First-principles data

| Crystal | Space group | Case | Functional | Energy of adsorption of CO from the Heyd–Scuseria–Ernzerhof (HSE06) functional [eV] |
|---|---|---|---|---|
| NaLiZnTe2 | P3m1 | (11-20) facet | the study of adsorption in HSE06 (starting from r²SCAN+rVV10's structures) | -0.29 |
| Sc2Pt5Ga | Cmmm | (221) facet | the study of adsorption in HSE06 (starting from r²SCAN's structures) | -1.397 |
| Ti3Nb2MoB4 | Amm2 | (122) facet | the study of adsorption in HSE06 (starting from r²SCAN's structures) | -2.898 |
| Ir3Si4 | Pnma | (011) surface | the study of adsorption in HSE06 (starting from r²SCAN's structures) | -1.262 |